DFT results

Crystal; System; Theory; Remark; Zn 2p3/2 binding energy shift relative to the substrate peak [eV]
InGaZnO4 (amorphous, bare surface); "surface Zn atom (bonded to 3 O, and to N of the adsorbate; 1.5 Å below the adsorbate-free surface's top heavy atom) beside intact adsorbed HfCp(NMe2)3, coverage 0.86 per nm²"; PBEsol ΔSCF on r2SCAN+rVV10 geometries; "its lab check passed, but had no case like this; one small patch, and a learned potential made the glass"; 0.00
fluorinated wurtzite ZnO(0001), with 5.6 bridging F per nm²; "surface Zn atom (bonded to 3 O and F; 1.3 Å below the surface's top heavy atom; one of 6 alike)"; HSE06 ΔSCF on r2SCAN+rVV10 geometries; "its lab check passed, but had no case like this; the slab has an unscreened polarization field; the slab's own field lowers the top's lines by roughly 0.2 eV against the substrate's"; 0.39